Simulation summary

Q: What does vdW-DF2 give for RuO4 adsorbed on bare Pd(111) (coverage 0.95 per nm², intact)?
A: The shortest interfacial O-Pd bond, adsorbate O to substrate Pd is 2.12 Å.